## hexagonal GaTe [P63/mmc], 2D form, 4-layer
LDA results
E_vac − E_CBM: 4.38 eV